Calculated properties

Formula; Symmetry; Case; Functional; Remark; Result
RuCo2Al3; P4/mmm; (110) surface, 4.1 Å film; HSE12; doubtful: the cells may be in different spin or electronic states, so their differences needn't come from the stated change; DOS within ~0.2 eV of EF 0.235 states/eV per atom
Y3Co2Sn3; C2/m; -; HSE06; -; DOS within ~0.2 eV of EF 0.457 states/eV per atom
Nb2Mo2S3Se5; Cm; sheet, 2 layers; rVV10; -; DOS within ~0.2 eV of EF 0.415 states/eV per atom
GdPtP; -; (11-20) film, about 10 Å thick, with Y for the outermost Gd; HSE06; -; "DOS within ~0.2 eV of EF 0.211 states/eV per atom; near-EF spin polarization 5.47 %; maximum local spin moment 7.112 Bohr magnetons"